Computed values

DFT-r2SCAN run on Ni substituting for Ru at the coincidence interface of RuAl(110) with Ta-terminated WC-type TaN(0001), most stable site, one solute atom per 1.51 nm², matched at 6:10 surface cells, rotated by 24.7°, TaN strained by 1.6% and -0.5% (remark: an idealized interface, with no sites tried inside the TaN) finished: minimum Ni-Al distance from the solute = 2.40 Å, minimum Ni-Ru distance from the solute = 2.80 Å, QTAIM charge of the Ni solute = -1.22 e, Voronoi volume VV of solute Ni = 13.0 Å^3